thortveitite-type indium digermanate, (110) facet, slab thickness = 16.0 Å by TPSS -> ionisation energy 7.4 eV
rock-salt tin monotelluride, (001) facet, slab thickness = 12.6 Å by PBE -> ionisation energy 3.9 eV
monoclinic zirconium oxide, (010) facet, slab thickness = 10.5 Å by PBE -> ionisation energy 3.6 eV
α-gallia (R-3c), (0001) facet, slab thickness = 6.8 Å by PBE+D3 -> ionisation energy 7.0 eV
diamond cubic elemental silicon, (110) facet, hydrogen-terminated film, 11.5 Å thick by LDA -> ionisation energy 4.8 eV
Sb2Se2Te (R-3m), 2D sheet, N = 2 layers by PBE0@PBE -> ionisation energy 5.5 eV
β-germanium(IV) nitride, (0001) facet, slab thickness = 7.7 Å by LDA -> ionisation energy 6.2 eV
Bi2Sb2SeTe5 (Pm), sheet, 1 layer by r2SCAN+D3(BJ) (remark: doubtful) -> ionisation energy 5.3 eV
pyrite-type ZnSe2 (Pa-3), (110) surface, 4.5 Å film by PBE -> ionisation energy 5.3 eV
monoclinic cobalt diarsenide, (010) facet, slab thickness = 11.6 Å by r2SCAN+rVV10 -> ionisation energy 5.2 eV
RbBSe3 (P21/c), (010) surface, 6.1 Å film by HSE06@PBE -> ionisation energy 4.4 eV
Sn2GeSe6 (P-31m), 2D sheet, N = 2 layers by r2SCAN+rVV10 -> ionisation energy 6.2 eV